First-principles data

With RPBE, we obtain for DyPd₇Au₄(122̄) surface [P1̄] a work function φ of 4.56 eV.

With r²SCAN+rVV10, we obtain for Ti₅N₂(112) surface [C2/c] a work function φ of 4.16 eV.